With r2SCAN + SOC, we obtain for holes in WMo2Te6 (P3m1) (remark: The undoped crystal's own electrons and holes change the coefficient by 10 μV/K or more up to 10¹⁸ per cm³ at 600 K and up to 10¹⁹ at 900 K, and the second set's often at heavier doping and lower temperature too. Those values hang on the gap, and on giving electrons and holes the same relaxation time. r2SCAN usually makes a gap too narrow. HSE06 gives these bands a gap of 0.87 eV) a highest power factor over relaxation time (300 K) of 4.0 ×10¹⁰ W/(m K² s), a highest power factor over relaxation time (600 K) of 13 ×10¹⁰ W/(m K² s) and a highest power factor over relaxation time (900 K) of 25 ×10¹⁰ W/(m K² s). Calculations on Co2NiInC (P4/mmm) with r2SCAN (remark: With all its spins parallel, the crystal lies 31 meV per spin above this order in r2SCAN, which is far more than in the model. So its spins don't follow the model, and none of these values can be relied on) yield a Curie Weiss temperature of 2050 K. With r2SCAN+rVV10 shifted to the HSE06 gap, we obtain for CuKAsCl6 (C2, monoclinic) an onset of direct absorption at 10 per μm of 4.83 eV. Calculations on the 193Ir Mössbauer spectrum of ZnIrBa2N (P4/mmm, tetragonal) with r2SCAN+rVV10 yield a quadrupole splitting (Ir) of -8.56 mm/s, a field gradient Vzz (Ir) of -55.5 ×10²¹ V/m² and a field gradient's asymmetry (Ir) of 0.00.